Calculated properties

With LAK on r2SCAN geometries, we obtain for an O atom (bonded to 1 In, 1 Ga and 1 Zn; 3.40 Å from the defect) at an O vacancy holding one H (charge -1; as H on metal; the missing O was bonded to 3 In and 1 Zn; nearest metals Zn at 1.5 Å, Zn at 1.7 Å, Zn at 1.8 Å, Zn at 2.4 Å and Zn at 3.2 Å) in InGaZnO4 in the amorphous state (remark: such values missed their lab check; a learned potential made the glass; metals trap two of the electrons, and in HSE06 such forms are almost never as stable as charge +1; includes a lasting rearrangement of the glass) a quadrupole coupling C_Q of ¹⁷O of 4.28 MHz.

Calculations on Cu5Ca [P6/mmm] (grain-boundary-free, perfectly rough surfaces (p = 0), orientationally averaged) with PBEsol + a Boltzmann size-effect model (remark: not checked against measurements; its bulk resistivity comes from a calculation that missed its lab check) yield a thin-film resistivity at 295 K (5 nm thick) of 14.9 μΩ cm, a thin-film resistivity at 295 K (10 nm thick) of 10.4 μΩ cm, a thin-film resistivity at 295 K (20 nm thick) of 7.90 μΩ cm and a thin-film resistivity at 295 K (50 nm thick) of 6.34 μΩ cm.

Calculations on the reaction O(g) → O(surface) on Ge(100) slab with O surface coverage of 1.6 atoms per square nanometre, built from the bare p(2×2) surface with buckled dimers (1.28 nm² slab cell) with rev-vdW-DF2//r2SCAN+rVV10 (remark: r2SCAN+rVV10 missed its lab check on metals; a rebuilt layer, which a real surface needn't reach) yield a mean reaction energy (from zero up to this coverage) of -5.52 eV.

With hybrid DFT (HSE06), we obtain for the fluorine-on-oxygen substitutional defect in amorphous indium-gallium-zinc oxide (In:Ga:Zn molar ratio of 2:1:1) (average over sites, Fermi energy at the conduction band bottom, with respect to ½F2 and ½O2) (remark: a learned potential made the glass; not checked against measurements; some sites trap no further electrons) a formation energy (charge +1) of -0.87 eV.

Calculations on Pd adatom on free-standing 1L 1H-WSe2 with one V_W point defect (adsorption from the upper side, 80 sheet atoms per supercell) with HSE06+rVV10 on r2SCAN+rVV10 geometries yield a highest filled level relative to the vacuum (on the atom's side) of -5.21 eV and a lowest empty level relative to the vacuum (on the atom's side) of -4.22 eV.

Calculations on the gas-phase dissociative electron attachment e⁻ + NiH(acac) → NiH⁻ + acac (acac: acetylacetonato) with B2GP-PLYP-D3(BJ)//ωB97X-D3(BJ) (remark: not checked against measurements; a ground state's spin is unsure) yield a thermochemical threshold energy at 0 K of 3.65 eV.

With ωB97M-V//ωB97X-D3(BJ), we obtain for the gas-phase dissociative ionization e⁻ + InH(OtBu) → InH + OtBu⁺ (rearranged) + 2 e⁻ (remark: not checked against measurements) a thermochemical threshold energy at 0 K of 7.73 eV.

With transition-state theory on optB88-vdW//r2SCAN+rVV10, we obtain for the reaction HfCp(NMe2)3 → Hf(C5H5)(NMe2)2* + NMe2* (HfCp(NMe2)3 = (cyclopentadienyl)tris(dimethylamido)hafnium) at a full inhibitor layer of thiophene (bound by thiophene → C4H4S*; 2.5 per nm²) on pristine Ru(0001) (1.57 nm² slab cell, gas phase at 10 Pa) (remark: not checked against measurements; the product can fall back, so it assumes a further step that takes 1 s; with estimated vibrations) a log10 of the net rate per site in s⁻¹, ignoring competing reactions (150 °C) of -27.1, a log10 of the net rate per site in s⁻¹, ignoring competing reactions (250 °C) of -25.8 and a log10 of the net rate per site in s⁻¹, ignoring competing reactions (350 °C) of -24.9.